According to hybrid DFT (HSE06), substitutional Cu on the Pt site in Cs2PtCl4 (cesium tetrachloroplatinate) (P4/mmm, No. 123) (1 in 4) has an a of 7.576 angstrom, a lattice parameter c of 4.718 angstrom, a mean dopant–neighbour distance over the 4 closest atoms of 2.286 angstrom and a relative variation of the volume per atom of 0.340 %.

At the DFT (r2SCAN) level, Ga2GeO5 (C2/c, No. 15) shows a polycrystalline shear modulus in the Voigt-Reuss-Hill approximation of 70.77 GPa, a VRH Young's modulus of 187.3 GPa, a Poisson's ratio from the Hill-averaged bulk and shear moduli of 0.323, an isotropic aggregate VP of 7.020 km s⁻¹, a transverse wave speed cT in a polycrystalline solid of 3.588 km s⁻¹ and a ΘD (elastic) of 537.6 K.

According to mBEEF, a neutral Al vacancy (site 1 of 3) in Al3GaIn2P6 (Pm, No. 6) (24-atom cell, from the pure elements) (remark: doubtful: it includes the strain energy of another functional's geometry) has an E_f of 5.36 eV.

According to HSEsol, a neutral Pd vacancy in PdCu6 (R-3m) (28-atom cell) has a DOS near EF (about ±0.4 eV) of 0.222 states/eV per atom.